Calculated properties

## tetragonal Ru3 Si2 V1 (110) in P4/mmm, 6.2 Å slab
HSE06 results
net moment: 0.10 μB per atom

## Co1 Ir4, thin (0001)-oriented layer, ≈11-Å-thick layer, film plane {111} in the underlying cubic frame
LDA results
net moment: 0.30 μB per atom

## tetragonal Ga1 Ge1 Mn2 in I4mm
r2SCAN results
net moment: 1.70 μB per atom

## YFeB in P4/nmm, (100) surface, 12.3 Å film
r2SCAN results
remark: doubtful
net moment: 0.27 μB per atom